DFT results

monoclinic VTaO5 in P21/m, monoclinic, sheet, 1-layer slab by PET-OMat-S+D3(BJ) (machine-learned potential) => energy of cleavage 0.47 J m-2
MoNbS4, molybdenum-site bismuth (Bi_Mo) in a sheet, biaxial strain ε_∥ = -1%, Bi doping level 16.7% by GGA-PBE => vacuum work function 5.87 eV
monoclinic CSi4 in C2/m, monoclinic by RPBE => DOS near E_F (about ±0.4 eV) 0.310 states/eV per atom
monoclinic ZnMg2O3 in P2/m, monoclinic by HSE06@PBE => calculated largest spacing between adjacent energy levels near the Fermi level 4.811 eV, calculated gap between the highest occupied and lowest unoccupied levels 4.811 eV
Cu2Sb-type manganese aluminum germanide in P4/nmm, tetragonal, (100) surface, film thickness 5.8 Å by GGA-PBEsol => vacuum work function 4.65 eV
monoclinic TaLu2AsO8 in Cm, monoclinic by PBE0@PBE => calculated band-gap energy 5.37 eV
Al2GeSiO7 in Cm by GGA-PBE (remark: doubtful: it includes the strain energy of another functional's geometry) => formation energy from the elements -2.53 eV atom⁻¹
Mg3ZnSe4 in P-43m by GGA-PBE => longitudinal acoustic velocity (polycrystalline average) 4.467 km s⁻¹, polycrystalline shear wave velocity 2.243 km s⁻¹, Debye characteristic temperature from elastic data 252.6 K
trigonal Nb2C (diniobium carbide) in P-3m1, trigonal, (11-20) surface, film thickness 7.8 Å by GGA-PBE => ⟨d_NN⟩ 2.121 Å, vertical distance between the film's topmost and bottommost nuclei 6.099 Å, minimum interatomic distance 2.085 Å
2H-MoS2 in P63/mmc, Fe substituting for Mo, 1 in 8 by r²SCAN => M_tot per cell 2.001 μB, maximum spin magnetic moment on a single atom 2.278 μB
NaNCO in Cm by PBE0@PBE => calculated band-gap energy 6.58 eV
Sn2SSe in Amm2, sheet, 1 layer by rev-vdW-DF2 => calculated direct gap E_g,dir 1.044 eV